Computed values

## Zr₄Zn₂C (Fd3̄m)
r2SCAN results
remark: metallic, and in good metals electrons carry most of the heat
Pugh's ratio B/G: 2.24
longitudinal wave speed cL: 5.52 km s⁻¹
transverse acoustic velocity: 2.92 km s⁻¹
Debye-averaged speed of sound: 3.26 km s⁻¹
T_Debye: 373 K
minimum lattice thermal conductivity κ_min: 0.93 W m⁻¹ K⁻¹

## Zr₄Al₁₁Si (Pmmm)
r2SCAN results
remark: metallic, and in good metals electrons carry most of the heat
Pugh's ratio B/G: 1.28
longitudinal wave speed cL: 7.36 km s⁻¹
transverse acoustic velocity: 4.55 km s⁻¹
Debye-averaged speed of sound: 5.02 km s⁻¹
T_Debye: 581 K
minimum lattice thermal conductivity κ_min: 1.4 W m⁻¹ K⁻¹

## La2CoGa6 (Fm-3m)
r2SCAN results
remark: metallic, and in good metals electrons carry most of the heat
Pugh's ratio B/G: 1.81
longitudinal wave speed cL: 4.33 km s⁻¹
transverse acoustic velocity: 2.44 km s⁻¹
Debye-averaged speed of sound: 2.72 km s⁻¹
T_Debye: 301 K
minimum lattice thermal conductivity κ_min: 0.71 W m⁻¹ K⁻¹

## FePd12Cu3 (P4/mmm)
r2SCAN results
remark: metallic, and in good metals electrons carry most of the heat
Pugh's ratio B/G: 3.23
longitudinal wave speed cL: 4.77 km s⁻¹
transverse acoustic velocity: 2.23 km s⁻¹
Debye-averaged speed of sound: 2.51 km s⁻¹
T_Debye: 309 K
minimum lattice thermal conductivity κ_min: 0.88 W m⁻¹ K⁻¹

## MnPd₃Pt₃ (R3̄)
r2SCAN results
remark: metallic, and in good metals electrons carry most of the heat
Pugh's ratio B/G: 3.07
longitudinal wave speed cL: 4.40 km s⁻¹
transverse acoustic velocity: 2.09 km s⁻¹
Debye-averaged speed of sound: 2.36 km s⁻¹
T_Debye: 284 K
minimum lattice thermal conductivity κ_min: 0.79 W m⁻¹ K⁻¹

## Sr₃NiScO₆ (C2/c)
r²SCAN+U results
Pugh's ratio B/G: 1.87
longitudinal wave speed cL: 6.30 km s⁻¹
transverse acoustic velocity: 3.52 km s⁻¹
Debye-averaged speed of sound: 3.92 km s⁻¹
T_Debye: 493 K
minimum lattice thermal conductivity κ_min: 1.3 W m⁻¹ K⁻¹

## TiZn2Al (P4/mmm)
r2SCAN results
remark: metallic, and in good metals electrons carry most of the heat
Pugh's ratio B/G: 1.42
longitudinal wave speed cL: 6.23 km s⁻¹
transverse acoustic velocity: 3.75 km s⁻¹
Debye-averaged speed of sound: 4.15 km s⁻¹
T_Debye: 504 K
minimum lattice thermal conductivity κ_min: 1.3 W m⁻¹ K⁻¹

## Mg2FeWO6 (P21/c)
r²SCAN+U results
Pugh's ratio B/G: 2.06
longitudinal wave speed cL: 6.33 km s⁻¹
transverse acoustic velocity: 3.44 km s⁻¹
Debye-averaged speed of sound: 3.83 km s⁻¹
T_Debye: 520 K
minimum lattice thermal conductivity κ_min: 1.5 W m⁻¹ K⁻¹